First-principles data

At the RPBE//rev-vdW-DF2 level, the reaction NH3* → NH2* + H* on Rh(211) shows an energy barrier for the surface reaction from the adsorbed initial state of 0.97 eV and an apparent activation energy relative to the gas-phase reactant of 0.26 eV. According to optB88-vdW//rev-vdW-DF2, the elementary step cyclo[CCHCHCHCH]* → cyclo[CCCHCHCH]* + H* on the Mo(111) surface (remark: the same calculation in rev-vdW-DF2 missed its lab check) has an energy barrier for the surface reaction from the adsorbed initial state of 0.53 eV. According to rev-vdW-DF2, the loss of one H atom from adsorbed CH3C(O)2CHC(CH2)O to the Ru(10-11) surface, leaving CH3C(O)2CHC(CH)O* and H* (remark: this method missed its lab check) has an energy barrier for the surface reaction from the adsorbed initial state of 0.85 eV. At the rev-vdW-DF2 level, the reaction [CH3][N]1[Si]2[N]([CH3])[C]12[CH3]* → cyclo[C(CH3)(NCH3)N(CH3)Si]* on Ir(111) (remark: this method missed its lab check; only an estimate, as no saddle converged; further bonds break past the saddle) shows an energy barrier for the surface reaction from the adsorbed initial state of 1.21 eV.